First-principles data

## ThRhSb (F-43m)
r²SCAN results
NLO coefficient d_powder: 92.5 pm/V
largest second-harmonic generation d coefficient for all-parallel polarisations: 126 pm/V
refractive index (RI): 4.24
Miller's delta: 0.019 pm/V

## kurgantaite SrCaB5O9Cl·H2O
r²SCAN results
largest squared electromechanical coupling factor for thickness-shear vibration: 11.6 %
maximum clamped-film piezoelectric constant e_31,f: 1.88 C/m²
maximum harvesting FOM (e_31,f)²/(ε_0ε_r): 23.7 GPa

## Ga2P3O9F3 (P63/m)
r²SCAN results
root-mean-square displacement of gallium along the c axis at 298 K: 0.071 Å
Ga RMS displacement ⊥ c at 298 K: 0.095 Å
root-mean-square displacement of phosphorus along the c axis at 298 K: 0.082 Å
P RMS displacement ⊥ c at 298 K: 0.077 Å
root-mean-square displacement of oxygen along the c axis at 298 K: 0.101 Å
O RMS displacement ⊥ c at 298 K: 0.113 Å

## chromium sulfide bromide (Pmmn), T = 600 K
r2SCAN+rVV10 results
frequency ω at which the normalized cumulative κ_L of 100 nm grains reaches 50%: 98 cm^-1
frequency ω at which the normalized cumulative κ_L of 100 nm grains reaches 90%: 218 cm^-1

## K2S2O6 (P321)
r²SCAN results
position of the strongest infrared absorption band: 1234 cm^-1
maximum IR mode intensity: 1496 km/mol
combined IR intensity of all vibrational modes: 3502 km/mol
highest polar LO phonon frequency: 1286 cm^-1

## YCuSi (P63/mmc), Cu 2p3/2 core level
HSE results
Fermi-level-referenced binding energy (BE): 931.01 eV

## HgBeTe2 (Pmc21)
HSE results
ion-clamped dielectric constant: 8.63
refractive index (RI): 2.94
birefringence: 0.098
normal-incidence reflectance below the band gap: 0.242
electronic part of the polarisability (α_el): 19.1 Å³ per formula unit

## Mg2Ga2SeS4 (P-3m1), at 300 K
r2SCAN+rVV10 results
lattice contribution to the thermal conductivity along a within one grain of size 100 nm: 8.3 W/(m·K)
lattice thermal conductivity κ_L of an individual 100 nm crystallite along the b axis: 8.3 W/(m·K)
c-axis lattice thermal conductivity of a single 100 nm grain: 0.75 W/(m·K)

## PbSnTe2 (P4/mmm)
HSE06 + spin-orbit coupling results
300 K conductivity-to-relaxation-time ratio (undoped): 1.5 ×10¹⁸ per Ω m s
600 K conductivity-to-relaxation-time ratio (undoped): 4.5 ×10¹⁸ per Ω m s
900 K conductivity-to-relaxation-time ratio (undoped): 7.9 ×10¹⁸ per Ω m s

## ferroelectric lithium tantalate, holes
HSE06 + spin-orbit coupling results
maximum power factor per unit relaxation time (PF/τ) at room temperature: 22 ×10¹⁰ W/(m K² s)
maximum power factor per unit relaxation time (PF/τ) at 600 K: 38 ×10¹⁰ W/(m K² s)
maximum power factor per unit relaxation time (PF/τ) at 900 K: 43 ×10¹⁰ W/(m K² s)

## LaTiAsO2 (Cmcm), T = 300 K
r²SCAN results
median phonon mean free path for heat conduction: 25 nm
median group velocity v_g of the heat carriers: 3.0 km s⁻¹
thermal-conductivity-weighted median phonon lifetime: 8.7 ps

## LaMoN3 (R3c)
HSE06 + spin-orbit coupling results
thermoelectric power of the undoped crystal at 900 K: -213 μV/K

## cuspidine (Ca4Si2O7F2), T = 300 K
r²SCAN results
κ_L along a: 1.7 W/(m·K)
b-axis lattice thermal conductivity: 1.5 W/(m·K)
lattice thermal conductivity along [001]: 1.6 W/(m·K)

## La3CuO2S3 (Pnma)
r²SCAN results
c_v at 298 K: 0.333 J g⁻¹ K⁻¹

## Ti7VN8 (Fm-3m)
r²SCAN results
rms vibrational amplitude of titanium along a single axis at T = 0 K: 0.039 Å
rms vibrational amplitude of vanadium along a single axis at T = 0 K: 0.039 Å
rms vibrational amplitude of nitrogen along a single axis at T = 0 K: 0.049 Å

## Rb2GeSi3O9 (P63/m), holes
r2SCAN + spin-orbit coupling results
Seebeck coefficient (1e+18 cm⁻³ doping, 600 K): 768 μV/K
Seebeck coefficient (1e+19 cm⁻³ doping, 600 K): 570 μV/K
Seebeck coefficient (1e+20 cm⁻³ doping, 600 K): 372 μV/K
Seebeck coefficient (1e+21 cm⁻³ doping, 600 K): 177 μV/K